Computed values

Formula & Symmetry & Functional & Incompressibility [GPa] \\
\hline
SrAcS2 & R-3m, rhombohedral & r2SCAN & 64 \\
TiW2C2 & R-3m, rhombohedral & r2SCAN & 313 \\